Simulation summary

formula; case; functional; remark; length of the diffusive jump over the energy barrier [Å]; max net atomic shift over the hop (glass atoms only) [Å]; diffusion barrier of that individual hop from its less stable site, with coarser settings [eV]; energy barrier for that single jump from its lower-energy side at coarser settings [eV]
low-density amorphous SiO2 network; one NO molecule, at one cell's bottleneck, in a ring of 9 Si and 9 O atoms, centred 2.59 Å from the nearest atom of the undisturbed glass, closest contact O to O 2.72 Å; r²SCAN+rVV10; "the glass is a bond-switching model; the search can miss sites where the gas takes an electron or reacts"; 3.3; 0.0; 0.13; 0.13
vitreous La2Si2O7; one H2 molecule, at one cell's bottleneck, in a ring of 2 La, 4 Si and 6 O atoms, centred 1.79 Å from the nearest atom of the undisturbed glass, closest contact H to O 2.05 Å; r²SCAN+rVV10; "a learned potential made the glass; bonds of the glass change"; 2.5; 0.7; 0.16; 0.41
vitreous Na2Si2O5; one N2 molecule, at one cell's bottleneck, in a ring of 3 Na, 3 Si and 6 O atoms, centred 1.04 Å from the nearest atom of the undisturbed glass, closest contact N to Na 2.43 Å; r²SCAN+rVV10; "a learned potential made the glass; bonds of the glass change; a lower path may be missing"; 3.2; 0.7; 0.00; 1.08
vitreous Y2O3; one N2 molecule, at one cell's bottleneck, in a ring of 4 Y and 4 O atoms, centred 1.4 Å from the nearest atom of the undisturbed glass, closest contact N to O 2.30 Å; r²SCAN+rVV10; "a learned potential made the glass; bonds of the glass change; one of the path's saddles is unconfirmed, so the barrier may be too low; a lower path may be missing"; 6.1; 1.3; 2.58; 3.02
amorphous SiOₓ with x = 1.5 (modelled as Si44O66); one NH3 molecule, at one cell's bottleneck, in a ring of 7 Si and 5 O atoms, centred 1.57 Å from the nearest atom of the undisturbed glass, closest contact H to O 1.80 Å; r²SCAN+rVV10; "the glass is a bond-switching model; for the intact gas, which may also react with the glass; a lower path may be missing"; 4.1; 0.5; 0.81; 0.90
vitreous TiSi2O6; one H2O molecule, at one cell's bottleneck, in a ring of 4 Ti, 5 Si and 9 O atoms, centred 1.92 Å from the nearest atom of the undisturbed glass, closest contact H to O 2.21 Å; r²SCAN+rVV10; "a learned potential made the glass; a lower path may be missing"; 1.8; 0.8; 0.09; 0.52